First-principles data

When δ2-MoN is calculated with PBEsol, the unit-cell edge length a is 2.827 Å, the lattice parameter c is 5.639 Å, the theoretical density is 9.356 g/cm³ and the mean NN distance is 2.157 Å. As measured, MoN (hexagonal) has a density of 9.2 g/cm³ (298 K).
When InGaAl2Se6 (space group R3) (biaxially strained by +2.4% in the (0001) plane) is calculated with PBE, the unit-cell edge length a is 6.793 Å, the lattice parameter c is 17.59 Å, the theoretical density is 5.049 g/cm³, the mean NN distance is 2.620 Å, the shortest Se nearest-neighbour distance is 2.588 Å and the distance from Se to its farthest first-shell neighbor is 2.865 Å.
We ran PBEsol on ScBi (space group Fm-3m) (at 16 GPa) and found that its unit-cell edge length a is 5.608 Å, its theoretical density is 9.563 g/cm³, its mean NN distance is 2.804 Å and its mean bond length between the Bi site and its 6 nearest neighbours is 2.804 Å.
We ran PBE+D3(BJ) on WSeTe (space group P6_3mc) (biaxially strained by -2.25% in the (0001) plane) and found that its unit-cell edge length a is 3.311 Å, its lattice parameter c is 13.36 Å, its theoretical density is 10.22 g/cm³, its mean NN distance is 2.590 Å, its shortest Te nearest-neighbour distance is 2.709 Å and its distance from Te to its farthest first-shell neighbor is 2.709 Å.
When Fe5Co2PdNi2 (space group P4/mmm) (uniaxial strain ∥ [001]: +0.75%) is calculated with PBE, the unit-cell edge length a is 2.966 Å, the lattice parameter c is 13.65 Å, the theoretical density is 8.584 g/cm³, the mean NN distance is 2.479 Å, the shortest Ni nearest-neighbour distance is 2.461 Å and the distance from Ni to its farthest first-shell neighbor is 2.646 Å.
We ran PBE on Fe6GaSn (space group P-6m2) (nonmagnetic calculation) and found that its unit-cell edge length a is 5.220 Å, its lattice parameter c is 4.095 Å, its theoretical density is 8.994 g/cm³ and its mean NN distance is 2.471 Å.
When YSc4InN6 (space group C2/m) is calculated with r2SCAN, the unit-cell edge length a is 5.626 Å, the unit-cell parameter b is 9.824 Å, the lattice parameter c is 5.622 Å, the theoretical density is 5.295 g/cm³, the mean NN distance is 2.244 Å and the lattice parameter β (conventional cell) is 109.3 degrees.
When InVO3 (space group R3c) (uniaxial strain ∥ [0001]: -2.4%) is calculated with PBEsol, the unit-cell edge length a is 5.326 Å, the lattice parameter c is 13.31 Å, the theoretical density is 6.511 g/cm³, the mean NN distance is 2.000 Å, the shortest O nearest-neighbour distance is 1.972 Å and the distance from O to its farthest first-shell neighbor is 2.341 Å.
When 4H-SiC (space group P63mc) (+1% biaxial strain in the (0001) plane) is calculated with PBE, the unit-cell edge length a is 3.125 Å, the lattice parameter c is 10.11 Å, the theoretical density is 3.115 g/cm³, the mean NN distance is 1.904 Å, the shortest C nearest-neighbour distance is 1.901 Å and the distance from C to its farthest first-shell neighbor is 1.910 Å. Measurements on unstrained SiC (4H, P63mc) find a = 3.073, c = 10.115 Å and a density of 3.21 g/cm³.
We ran PBEsol on YGaAl4N6 (space group Cm) (biaxially strained by +4.5% in the (100) plane) and found that its unit-cell edge length a is 11.29 Å, its unit-cell parameter b is 3.371 Å, its lattice parameter c is 7.958 Å, its theoretical density is 4.074 g/cm³, its mean NN distance is 1.934 Å and its shortest Ga nearest-neighbour distance is 1.890 Å.
When Cr5FeSe3Te3 (space group P3m1) (-1% biaxial strain in the (0001) plane) is calculated with PBEsol, the unit-cell edge length a is 3.799 Å, the lattice parameter c is 17.49 Å, the theoretical density is 7.105 g/cm³, the mean NN distance is 2.598 Å, the shortest Se nearest-neighbour distance is 2.479 Å and the distance from Se to its farthest first-shell neighbor is 2.617 Å.
When KBiZr2O6 (space group Fm-3m) is calculated with r2SCAN (remark: doubtful), the unit-cell edge length a is 8.270 Å.
We ran PBE on V3Ir5C2 (space group P4/mbm) and found that its unit-cell edge length a is 9.591 Å and its lattice parameter c is 2.767 Å.
We ran PBE on MgV2O6 (space group C2/m) (at p = 2.5 GPa) and found that its unit-cell edge length a is 9.693 Å, its unit-cell parameter b is 3.387 Å, its lattice parameter c is 7.129 Å, its theoretical density is 3.172 g/cm³, its mean NN distance is 1.742 Å and its shortest V nearest-neighbour distance is 1.640 Å.
We ran PBE on Y2LuScO6 (space group P3m1) (+1.5% biaxial strain in the (0001) plane) and found that its unit-cell edge length a is 3.638 Å, its lattice parameter c is 11.39 Å, its theoretical density is 6.283 g/cm³, its mean NN distance is 2.230 Å, its shortest Y nearest-neighbour distance is 2.179 Å and its distance from Y to its farthest first-shell neighbor is 2.607 Å.
When Na3Cr4O8 (space group Pmmn) is calculated with PBE+U, the unit-cell edge length a is 3.008 Å, the unit-cell parameter b is 11.12 Å and the lattice parameter c is 10.30 Å.
When TaWMo2C4 (space group P-6m2) is calculated with PBEsol, the unit-cell edge length a is 3.607 Å, the lattice parameter c is 8.588 Å, the theoretical density is 10.38 g/cm³ and the mean NN distance is 2.083 Å.
We ran r2SCAN on Li4HfCO6 (space group C2) (at p = 16 GPa) and found that its unit-cell edge length a is 9.033 Å, its unit-cell parameter b is 5.370 Å, its lattice parameter c is 5.334 Å, its theoretical density is 4.869 g/cm³, its mean NN distance is 1.636 Å and its mean bond length between the Hf site and its 5 nearest neighbours is 1.998 Å.
When SnPbSSe (space group Pm) (-1.5% uniaxial strain along [010]) is calculated with rev-vdW-DF2, the unit-cell edge length a is 4.412 Å, the unit-cell parameter b is 4.136 Å, the lattice parameter c is 11.73 Å, the theoretical density is 6.776 g/cm³, the mean NN distance is 2.735 Å and the shortest Sn nearest-neighbour distance is 2.592 Å.
We ran PBEsol on Y2FeCo3B4 (space group C222) (uniaxial strain ∥ [001]: +3.6%) and found that its unit-cell edge length a is 4.993 Å, its unit-cell parameter b is 9.094 Å, its lattice parameter c is 5.197 Å, its theoretical density is 6.386 g/cm³, its mean NN distance is 2.160 Å and its shortest B nearest-neighbour distance is 1.977 Å.
We ran rVV10 on GeSiP2 (space group P3m1) (at 0.5 GPa) and found that its unit-cell edge length a is 3.613 Å, its lattice parameter c is 8.247 Å, its theoretical density is 2.897 g/cm³, its mean NN distance is 2.318 Å, its shortest P nearest-neighbour distance is 2.274 Å and its distance from P to its farthest first-shell neighbor is 2.418 Å.
We ran PBEsol on MoFe (space group Cmme) and found that its unit-cell edge length a is 3.103 Å, its unit-cell parameter b is 4.169 Å, its lattice parameter c is 8.206 Å, its theoretical density is 9.498 g/cm³, its mean NN distance is 2.486 Å and its shortest Mo nearest-neighbour distance is 2.565 Å. In the lab, MoFe (P42/mnm) shows a density of 9 g/cm³.
We ran r2SCAN on hcp Ir (space group P63/mmc) (at 20 GPa) and found that its unit-cell edge length a is 2.692 Å, its lattice parameter c is 4.364 Å, its theoretical density is 23.31 g/cm³, its mean NN distance is 2.679 Å, its shortest Ir nearest-neighbour distance is 2.679 Å and its distance from Ir to its farthest first-shell neighbor is 2.692 Å. As measured, Ir (fcc, Fm-3m) at ambient pressure has a density of 22.42 g/cm³ (293 K).
When HfGeSi2O8 (space group Imm2) (at p = 10 GPa) is calculated with PBEsol, the unit-cell edge length a is 6.076 Å, the unit-cell parameter b is 6.294 Å, the lattice parameter c is 5.766 Å, the theoretical density is 6.556 g/cm³, the mean NN distance is 1.796 Å and the shortest Hf nearest-neighbour distance is 1.990 Å.